Calculated properties

Task: estimate the LDA result for RbHgBiBr3Cl3 (P1) (remark: doubtful).
Answer: orientationally averaged effective hole mass (harmonic average) 5.575 m_e

Task: estimate the r2SCAN+SOC result for Tl2HSCl (P4mm).
Answer: orientationally averaged effective hole mass (harmonic average) 0.371 m_e

Task: estimate the N12-SX result for Rb4HIBr2 (P2/m) (remark: doubtful).
Answer: orientationally averaged effective hole mass (harmonic average) 6.543 m_e

Task: estimate the r²SCAN result for LaInS2 (P63/mmc).
Answer: orientationally averaged effective hole mass (harmonic average) 0.406 m_e